{"compound": "Si-Si bond cleavage in Si(SiH₃)(OH)₂-SiH₃ (a cluster model of silicon) by H₂F₃⁻ in aqueous solution", "system": "plus 3 explicit H2O, etchant conc. 1 M, proceeding associatively", "method": "ωB97M-V/C-PCM//B3LYP-D4", "remark": "this method missed its lab check; the change with temperature is unreliable", "decadic logarithm of the Eyring–Polanyi rate per bond in s⁻¹ at 80 °C with etchant at 1 mol dm⁻³": 3.6}
{"compound": "the aqueous oxidation of the Ge-H bond of GeH(GeH3)2-H (a cluster model of germanium) by peracetic acid", "system": "3 further explicit waters, etchant at 1 mol/L, one-step oxidation", "method": "PBE0-D3(BJ)/SMD//B3LYP-D4", "remark": "this method missed its lab check; the change with temperature is unreliable; B3LYP-D4 and ωB97M-V disagree, so the saddle may be misplaced; ωB97M-V's barriers for Ge and SiGe are far above those from measured etch rates", "decadic logarithm of the Eyring–Polanyi rate per bond in s⁻¹ at 80 °C with etchant at 1 mol dm⁻³": -2.7}
{"compound": "the aqueous cleavage of the Si-H bond of SiH2(GeH3)-H (a cluster model of SiGe) by water", "system": "3 further explicit waters, in pure water, direct path with no adduct", "method": "PBE0-D3(BJ)/SMD//B3LYP-D4", "remark": "this method missed its lab check; the change with temperature is unreliable", "log10 of the per-bond transition state theory rate in s⁻¹ at 80 °C in pure H2O": -6.2, "log10 of the per-bond transition state theory rate in s⁻¹ at 160 °C in pure H2O": -4.3}
{"compound": "Si(OSiH₃)₃–CH₃ + HF·H₃O⁺ (aqueous Si–C cleavage, low-k OSG cluster model)", "system": "explicit solvation by 3 extra waters, 1 molar etchant in preassociated form, associative channel", "method": "PBE0-D3(BJ)/SMD//B3LYP-D4", "remark": "this method missed its lab check; the change with temperature is unreliable", "lg(k/s⁻¹) per bond from Eyring theory at 80 °C and c(preassociated etchant) = 1 mol/L": -14.9}
{"compound": "the aqueous cleavage of the Si-N bond of Si(OSiH3)2(NH2)-NHSiH3 (a cluster model of silicon oxynitride) by HF with H3O⁺", "system": "3 further explicit waters, etchant at 1 mol/L, its parts already together, associative path", "method": "r²SCAN-D4/SMD//B3LYP-D4", "remark": "this method missed its lab check; the change with temperature is unreliable; probably overstates the barrier, as another protonated group would leave first; another path, with a much lower barrier, may be taken instead; ωB97M-V's Si-N barriers are far below those from measured etch rates", "lg(k/s⁻¹) per bond from Eyring theory at 80 °C and c(preassociated etchant) = 1 mol/L": 8.7}
{"compound": "cleavage of the Ti–O bond by H₃PO₄ in water for the TiF₃-OTi(OH)₃ cluster model of TiO₂", "system": "explicit solvation by 3 further H2O, 1 mol dm⁻³ etchant, mechanism in which the metal first coordinates the new ligand", "method": "r²SCAN-D4/SMD//B3LYP-D4", "remark": "this method missed its lab check; the change with temperature is unreliable; the metal has fewer neighbors than in many solids, so may react far more easily than its film; the metal may hold too few waters; ωB97M-V's barriers on metals are below measured ones; forms with a further bridge, which can be much lower, were left out", "decadic logarithm of the Eyring–Polanyi rate per bond in s⁻¹ at 80 °C with etchant at 1 mol dm⁻³": 6.7, "decadic logarithm of the Eyring–Polanyi rate per bond in s⁻¹ at 160 °C with etchant at 1 mol dm⁻³": 8.0}
{"compound": "Si(OH)₂F-H oxidation at the Si-H bond (oxidant: H₂O₂, solvent: water)", "system": "3 additional explicit water molecules, 1 M etchant, stepwise oxidation", "method": "DLPNO-CCSD(T)/CBS//B3LYP-D4 plus ωB97M-V/SMD solvation", "remark": "this method missed its lab check; the change with temperature is unreliable", "decadic logarithm of the Eyring–Polanyi rate per bond in s⁻¹ at 80 °C with etchant at 1 mol dm⁻³": -4.7}
{"compound": "aqueous-phase oxidation of GeH₂(SiH₃)-SiH₃ (a cluster representing SiGe) at the Ge-Si bond by the HO₂⁻ ion", "system": "6 additional explicit water molecules, 1 M etchant, stepwise oxidation", "method": "PBE0-D3(BJ)/SMD//B3LYP-D4", "remark": "this method missed its lab check; the change with temperature is unreliable; ωB97M-V's barriers for Ge and SiGe are far above those from measured etch rates", "decadic logarithm of the Eyring–Polanyi rate per bond in s⁻¹ at 80 °C with etchant at 1 mol dm⁻³": 4.7}
{"compound": "neutral aqueous hydrolysis of the Si–O linkage in a SiF₃-OSi(NH₂)₃ cluster representing silicon oxynitride", "system": "in neat water with 3 additional explicit waters, associative route", "method": "LC-ωPBE-D3(BJ)/SMD//B3LYP-D4", "remark": "this method missed its lab check; the change with temperature is unreliable; a lower path may exist", "log10 of the per-bond transition state theory rate in s⁻¹ at 80 °C in pure H2O": 4.0, "log10 of the per-bond transition state theory rate in s⁻¹ at 160 °C in pure H2O": 5.8}
{"compound": "Si(OH)₂F-OSi(OH)₃ + 2 HF reaction (aqueous, Si-O cleavage, SiO₂ cluster model)", "system": "explicit solvation by 3 extra waters, 1 molar etchant in preassociated form, associative channel", "method": "PBE0-D3(BJ)/SMD//B3LYP-D4", "remark": "this method missed its lab check; the change with temperature is unreliable", "lg(k/s⁻¹) per bond from Eyring theory at 80 °C and c(preassociated etchant) = 1 mol/L": 4.9}
{"compound": "aqueous-phase hydrolysis of the Sc-O linkage by H₃O⁺ in the Sc(OH)F(H₂O)-OSc(OH)₂(H₂O) cluster representing Sc₂O₃", "system": "explicit solvation by 3 extra waters, 1 molar etchant, hydrolytic mechanism", "method": "PBE0-D3(BJ)/SMD//B3LYP-D4", "remark": "this method missed its lab check; the change with temperature is unreliable; the metal has fewer neighbors than in many solids, so may react far more easily than its film; the metal may hold too few waters; ωB97M-V's barriers on metals are below measured ones; forms with a further bridge, which can be much lower, were left out", "decadic logarithm of the Eyring–Polanyi rate per bond in s⁻¹ at 80 °C with etchant at 1 mol dm⁻³": 5.2, "decadic logarithm of the Eyring–Polanyi rate per bond in s⁻¹ at 160 °C with etchant at 1 mol dm⁻³": 6.4}
{"compound": "HF₂⁻-induced splitting of InF₂(H₂O)-OIn(OH)₂(H₂O) (In₂O₃ model cluster) at its In–O bond under aqueous conditions", "system": "explicit solvation by 3 further H2O, 1 mol dm⁻³ etchant, mechanism in which the metal first coordinates the new ligand", "method": "r²SCAN-D4/SMD//B3LYP-D4", "remark": "this method missed its lab check; the change with temperature is unreliable; the metal has fewer neighbors than in many solids, so may react far more easily than its film; the metal may hold too few waters; ωB97M-V's barriers on metals are below measured ones; forms with a further bridge, which can be much lower, were left out", "decadic logarithm of the Eyring–Polanyi rate per bond in s⁻¹ at 80 °C with etchant at 1 mol dm⁻³": 5.9}
{"compound": "breaking of the Si-Si bond by OH⁻ in aqueous solution (silicon below its native oxide modeled as the cluster Si(OSiH₃)(SiH₃)₂-SiH₃)", "system": "plus 3 explicit H2O, etchant conc. 1 M, proceeding associatively", "method": "ωB97M-V/C-PCM//B3LYP-D4", "remark": "this method missed its lab check; the change with temperature is unreliable; rough, as its top isn't a saddle", "decadic logarithm of the Eyring–Polanyi rate per bond in s⁻¹ at 80 °C with etchant at 1 mol dm⁻³": 5.3}
{"compound": "aqueous-phase H₂O₂ oxidation of the Si(OH)F₂-SiH₃ cluster model of Si at its Si-Si bond", "system": "3 additional explicit water molecules, 1 M etchant, stepwise oxidation", "method": "ωB97M-V/C-PCM//B3LYP-D4", "remark": "this method missed its lab check; the change with temperature is unreliable", "decadic logarithm of the Eyring–Polanyi rate per bond in s⁻¹ at 80 °C with etchant at 1 mol dm⁻³": -1.2}
{"compound": "cleavage of the Ga–N bond by HBr in water for the Ga(OH)₂(H₂O)-NHGa(OH)₂(H₂O) cluster model of GaN", "system": "pathway with the new ligand coordinating to the metal first, 3 additional explicit waters, preformed etchant complex at 1 mol/L", "method": "ωB97M-V/C-PCM//B3LYP-D4", "remark": "this method missed its lab check; the change with temperature is unreliable; the metal has fewer neighbors than in many solids, so may react far more easily than its film; the metal may hold too few waters; ωB97M-V's barriers on metals are below measured ones; forms with a further bridge, which can be much lower, were left out", "lg(k/s⁻¹) per bond from Eyring theory at 80 °C and c(preassociated etchant) = 1 mol/L": 6.6}
{"compound": "aqueous cleavage of the Si-C bond of Si(OH)3-CH2Cl (a cluster model of a low-k film, as made or after a plasma) by OH⁻", "system": "plus 3 explicit H2O, etchant conc. 1 M, proceeding associatively", "method": "r²SCAN-D4/SMD//B3LYP-D4", "remark": "this method missed its lab check; the change with temperature is unreliable", "decadic logarithm of the Eyring–Polanyi rate per bond in s⁻¹ at 80 °C with etchant at 1 mol dm⁻³": -1.7}
{"compound": "Ge-H oxidation of GeH(GeH₃)₂-H (Ge cluster model) by H₂O₂(aq)", "system": "no further explicit waters, etchant at 1 mol/L, one-step oxidation", "method": "ωB97M-V/C-PCM//B3LYP-D4", "remark": "this method missed its lab check; the change with temperature is unreliable; a closed shell was kept, though an open one is lower; B3LYP-D4 and ωB97M-V disagree, so the saddle may be misplaced; probably too high, as this functional overestimates saddles with a long O-O bond; ωB97M-V's barriers for Ge and SiGe are far above those from measured etch rates", "decadic logarithm of the Eyring–Polanyi rate per bond in s⁻¹ at 80 °C with etchant at 1 mol dm⁻³": -13.3}
{"compound": "oxidative attack of H₂O₂ on the Ga–P bond of the Ga(OH)₂(H₂O)–PH₂ cluster model of GaP in water", "system": "3 additional explicit water molecules, 1 M etchant, stepwise oxidation", "method": "r²SCAN-D4/SMD//B3LYP-D4", "remark": "this method missed its lab check; the change with temperature is unreliable; the metal has fewer neighbors than in many solids, so may react far more easily than its film; the metal may hold too few waters; ωB97M-V's barriers on metals are below measured ones", "decadic logarithm of the Eyring–Polanyi rate per bond in s⁻¹ at 80 °C with etchant at 1 mol dm⁻³": 3.1}
{"compound": "attack by HF₂⁻(aq) on the SiON model cluster Si(OSiH₃)₃-NHSiH₃ with rupture of the Si–N bond", "system": "plus 3 explicit H2O, etchant conc. 1 M, proceeding associatively", "method": "r²SCAN-D4/SMD//B3LYP-D4", "remark": "this method missed its lab check; the change with temperature is unreliable; ωB97M-V's Si-N barriers are far below those from measured etch rates", "decadic logarithm of the Eyring–Polanyi rate per bond in s⁻¹ at 80 °C with etchant at 1 mol dm⁻³": 5.2}
{"compound": "cleavage of the Si–N bond by HF in water for the Si(CH₂SiH₃)(OH)₂-NHSiH₃ cluster model of SiCN", "system": "plus 3 explicit H2O, etchant conc. 1 M, proceeding associatively", "method": "r²SCAN-D4/SMD//B3LYP-D4", "remark": "this method missed its lab check; the change with temperature is unreliable; ωB97M-V's Si-N barriers are far below those from measured etch rates", "decadic logarithm of the Eyring–Polanyi rate per bond in s⁻¹ at 80 °C with etchant at 1 mol dm⁻³": 4.3}
{"compound": "the aqueous cleavage of the Si-O bond of Si(OH)2F-OSiH3 (a cluster model of SiO2) by HO2⁻ (keeping its O-O bond)", "system": "3 further explicit waters, etchant at 1 mol/L, associative path", "method": "ωB97M-V/C-PCM//B3LYP-D4", "remark": "this method missed its lab check; the change with temperature is unreliable", "decadic logarithm of the Eyring–Polanyi rate per bond in s⁻¹ at 80 °C with etchant at 1 mol dm⁻³": 3.2}
{"compound": "aqueous oxidation of the Si-H bond of Si(SiH3)(PH2)(OH)-H (a cluster model of silicon with phosphorus) by HO2⁻", "system": "3 additional explicit water molecules, 1 M etchant, stepwise oxidation", "method": "PBE0-D3(BJ)/SMD//B3LYP-D4", "remark": "this method missed its lab check; the change with temperature is unreliable", "decadic logarithm of the Eyring–Polanyi rate per bond in s⁻¹ at 80 °C with etchant at 1 mol dm⁻³": 5.8}
{"compound": "wet-etch reaction in which liquid water breaks the Ge-Ge bond of germanium modeled as a GeH(OH)₂-GeH₃ cluster", "system": "3 additional explicit water molecules, pure water, direct pathway without an adduct", "method": "LC-ωPBE-D3(BJ)/SMD//B3LYP-D4", "remark": "this method missed its lab check; the change with temperature is unreliable; ωB97M-V's barriers for Ge and SiGe are far above those from measured etch rates", "log10 of the per-bond transition state theory rate in s⁻¹ at 80 °C in pure H2O": -12.2, "log10 of the per-bond transition state theory rate in s⁻¹ at 160 °C in pure H2O": -9.3}
{"compound": "the aqueous cleavage of the Si-Ge bond of Si(GeH3)(OH)2-GeH3 (a cluster model of SiGe) by HF2⁻", "system": "no further explicit waters, etchant at 1 mol/L, associative path", "method": "DLPNO-CCSD(T)/CBS//B3LYP-D4 plus ωB97M-V/SMD solvation", "remark": "this method missed its lab check; the change with temperature is unreliable; with so few waters the separated reactants lie too high, so the etchant seems too reactive; ωB97M-V's barriers for Ge and SiGe are far above those from measured etch rates", "decadic logarithm of the Eyring–Polanyi rate per bond in s⁻¹ at 80 °C with etchant at 1 mol dm⁻³": 6.4}